Calculated properties

LC-ωPBE-D3(BJ)/SMD//B3LYP-D4 with no outer waters predicts that the aqueous complexation of [Ga(H2O)6]³⁺ with the dianion C5H7NO4²⁻ yielding [Ga(C5H7NO4)(H2O)3]⁺ plus 3 H2O (ligand, in any protonation state: L-glutamate) (remark: the same calculation in ωB97M-V/SMD missed its lab check; the method's mean absolute error on like measurements is 10.4 log units) has a log stability constant (log₁₀ K) at 25 °C of 33.7.

PBE0-D3(BJ)/SMD//B3LYP-D4 with no outer waters predicts that the reaction [Ru(C3H4N2)2(H2O)4]³⁺ + C3H4N2 ⇌ [Ru(C3H4N2)3(H2O)3]³⁺ + H2O in aqueous solution (ligand, in any protonation state: imidazole) (remark: the same calculation in ωB97M-V/SMD missed its lab check; the method's mean absolute error on like measurements is 10.0 log units) has a log stability constant (log₁₀ K) at 25 °C of 10.9.

LC-ωPBE-D3(BJ)/SMD//B3LYP-D4 with no outer waters gives In(C2H4NO2)2(H2O)2+ + C2H4NO2- = In(C2H4NO2)3 + 2 H2O (in aqueous solution) (ligand, in any protonation state: glycinate) (remark: the same calculation in ωB97M-V/SMD missed its lab check; the method's mean absolute error on like measurements is 10.4 log units) a log stability constant (log₁₀ K) at 25 °C of 16.2.

r2SCAN-D4/SMD//B3LYP-D4 with no outer waters predicts that the aqueous equilibrium [Mn(H2O)6]³⁺ + C6H5O7³⁻ ⇌ [Mn(C6H5O7)(H2O)3] + 3 H2O (ligand, in any protonation state: citrate) (remark: the same calculation in ωB97M-V/SMD missed its lab check; the method's mean absolute error on like measurements is 10.1 log units) has a log stability constant (log₁₀ K) at 25 °C of 46.9.

PBE0-D3(BJ)/SMD//B3LYP-D4 with 12 explicit outer waters predicts that [Ge(H2O)4]²⁺ + C4H4O6²⁻ = [Ge(C4H4O6)(H2O)] + 3 H2O (aqueous) (ligand, in any protonation state: L-tartrate) (remark: the same calculation in ωB97M-V/SMD missed its lab check; the method's mean absolute error on like measurements is 3.3 log units) has a log stability constant (log₁₀ K) at 25 °C of 14.3.

ωB97M-V/C-PCM//B3LYP-D4 with no outer waters gives the aqueous equilibrium [Fe(C2H3N3)(H2O)5]²⁺ + C2H3N3 ⇌ [Fe(C2H3N3)2(H2O)4]²⁺ + H2O (ligand, in any protonation state: 1,2,4-triazole) (remark: the same calculation in ωB97M-V/SMD missed its lab check) a log stability constant (log₁₀ K) at 25 °C of 0.7.

r2SCAN-D4/SMD//B3LYP-D4 with no outer waters predicts that the aqueous-phase ligand exchange [VO(H2O)5]²⁺ + C2H3O2⁻ → [VO(C2H3O2)(H2O)4]⁺ + H2O (ligand, in any protonation state: acetate) (remark: the same calculation in ωB97M-V/SMD missed its lab check; the method's mean absolute error on like measurements is 10.1 log units) has a log stability constant (log₁₀ K) at 25 °C of 14.0.

ωB97M-V/C-PCM//B3LYP-D4 with no outer waters predicts that the displacement of 3 H2O from [Sn(C2H9N2)(OH)(H2O)3]²⁺(aq) by C2H8N2(aq) to form [Sn(C2H8N2)(C2H9N2)(OH)]²⁺(aq) (ligand, in any protonation state: ethylenediamine) (remark: the same calculation in ωB97M-V/SMD missed its lab check) has a log stability constant (log₁₀ K) at 25 °C of 12.5.

ωB97M-V/C-PCM//B3LYP-D4 with no outer waters predicts that the aqueous equilibrium [CoBr(H2O)5]⁺ + Br⁻ ⇌ [CoBr2(H2O)4] + H2O (remark: the same calculation in ωB97M-V/SMD missed its lab check) has a log stability constant (log₁₀ K) at 25 °C of 3.3.

ωB97M-V/SMD//B3LYP-D4 with no outer waters gives the aqueous equilibrium [Ba(H2O)9]²⁺ + NO3⁻ ⇌ [Ba(NO3)(H2O)8]⁺ + H2O (ligand, in any protonation state: nitrate) (remark: this method missed its lab check; the method's mean absolute error on like measurements is 9.3 log units) a log stability constant (log₁₀ K) at 25 °C of 1.0 and a ΔrG° at 25 °C of -5.7 kJ/mol.

r2SCAN-D4/SMD//B3LYP-D4 with no outer waters gives the reaction [Au(C3H4N2)(H2O)3]³⁺ + C3H4N2 ⇌ [Au(C3H4N2)2(H2O)2]³⁺ + H2O in aqueous solution (ligand, in any protonation state: imidazole) (remark: the same calculation in ωB97M-V/SMD missed its lab check; the method's mean absolute error on like measurements is 10.1 log units) a log stability constant (log₁₀ K) at 25 °C of 19.8.

PBE0-D3(BJ)/SMD//B3LYP-D4 with 12 explicit outer waters predicts that the aqueous equilibrium [Ru(C6H4O2)2(H2O)2]⁻ + C6H4O2²⁻ ⇌ [Ru(C6H4O2)3]³⁻ + 2 H2O (ligand, in any protonation state: catecholate) (remark: the same calculation in ωB97M-V/SMD missed its lab check; the method's mean absolute error on like measurements is 3.3 log units) has a log stability constant (log₁₀ K) at 25 °C of 5.8.

ωB97M-V/C-PCM//B3LYP-D4 with no outer waters gives the reaction [Cu(H2O)6]²⁺ + C5H8NO2⁻ ⇌ [Cu(C5H8NO2)(H2O)4]⁺ + 2 H2O in aqueous solution (ligand, in any protonation state: L-prolinate) (remark: the same calculation in ωB97M-V/SMD missed its lab check) a log stability constant (log₁₀ K) at 25 °C of 23.8.

r2SCAN-D4/SMD//B3LYP-D4 with 12 explicit outer waters gives [Co(H2O)6]³⁺ + C3H3N2⁻ ⇌ [Co(C3H4N2)(OH)(H2O)4]²⁺ + H2O in water (ligand, in any protonation state: imidazole) (remark: the same calculation in ωB97M-V/SMD missed its lab check; the method's mean absolute error on like measurements is 2.9 log units) a log stability constant (log₁₀ K) at 25 °C of 23.0.